Calculated properties

Q: What does r²SCAN+rVV10 give for the reaction Na-O + H2 → Na-H + H-O of one molecule with one Na-O bond in amorphous Na2Si2O5 (at one 2.34 Å bond picked for a low transition state and for a low product, with the attacked Na bonded to 4 O, and the leaving O to 1 Si and 3 Na at angles of 101°, 104° and 135° to the bond, at the transition state) (remark: a learned potential made the glass; other bonds change too; the attacked bond doesn't fully break)?
A: The partial charge of the attacked sodium from Bader analysis is 0.86 e, the Bader charge q(O) of the leaving atom is -1.46 e, the Bader charge on the attacking H atom of the molecule is -0.78 e and the Bader charge on the transferred H atom is 0.61 e.